When Mg8Cu2Au [C2/m] is calculated with DFT-r2SCAN, the optical absorption per unit volume of a small spherical particle in water between 400 and 700 nm is 10 μm²/μm³ and the optical absorption per unit volume of a small spherical particle in water between 700 and 1350 nm is 2.6 μm²/μm³.

We ran DFT-r2SCAN on LaIr2GaSi [#129] and found that its optical absorption per unit volume of a small spherical particle in water between 400 and 700 nm is 14 μm²/μm³ and its optical absorption per unit volume of a small spherical particle in water between 700 and 1350 nm is 5.9 μm²/μm³.

When Ca5LaMg6 [#71] is calculated with DFT-r2SCAN, the optical absorption per unit volume of a small spherical particle in water between 400 and 700 nm is 32 μm²/μm³ and the optical absorption per unit volume of a small spherical particle in water between 700 and 1350 nm is 7.4 μm²/μm³.

When ThNi5 [#191] is calculated with DFT-r2SCAN, the optical absorption per unit volume of a small spherical particle in water between 400 and 700 nm is 15 μm²/μm³ and the optical absorption per unit volume of a small spherical particle in water between 700 and 1350 nm is 3.1 μm²/μm³.

When ErRu2Si2 [#139] is calculated with DFT-r2SCAN, the optical absorption per unit volume of a small spherical particle in water between 400 and 700 nm is 18 μm²/μm³ and the optical absorption per unit volume of a small spherical particle in water between 700 and 1350 nm is 8.3 μm²/μm³.

When Ni6Ga2B [#225] is calculated with DFT-r2SCAN, the optical absorption per unit volume of a small spherical particle in water between 400 and 700 nm is 24 μm²/μm³ and the optical absorption per unit volume of a small spherical particle in water between 700 and 1350 nm is 3.7 μm²/μm³.

When CaPd2Sb [#62] is calculated with DFT-r2SCAN, the optical absorption per unit volume of a small spherical particle in water between 400 and 700 nm is 17 μm²/μm³ and the optical absorption per unit volume of a small spherical particle in water between 700 and 1350 nm is 5.6 μm²/μm³.

When TiRh3Al2 [P4/mmm] is calculated with DFT-r2SCAN, the optical absorption per unit volume of a small spherical particle in water between 400 and 700 nm is 11 μm²/μm³ and the optical absorption per unit volume of a small spherical particle in water between 700 and 1350 nm is 6.2 μm²/μm³.